- ordered Hf₀.₇₅Zr₀.₂₅O₂ (No. 1): mBJ (remark: doubtful: the differences between the cells may be largely numerical noise or rounding) average electron effective mass 1.76 m₀
- ordered HfSn₀.₅Si₀.₅O₄ (No. 6): PW91 average electron effective mass 0.43 m₀
- AgGaSeS (No. 24), under biaxial strain of -3% in the (001) plane, other dimensions fixed: DFT (r2SCAN) average electron effective mass 0.15 m₀
- ZnPb₃O₄ (No. 99): PBE+D3(BJ) average electron effective mass 0.45 m₀